Calculated properties

SrSi2O5 in Cmce, No. 64 was studied in r2SCAN shifted to the HSE06 gap, where its refractive index extrapolated to infinite wavelength equals 1.76, its ε_∞ equals 3.08, its real part of the complex refractive index at 589 nm equals 1.77, its optical anisotropy Δn in the long-wavelength limit equals 0.017, its Δn at 589 nm equals 0.017 and its Abbe number V_d equals 80.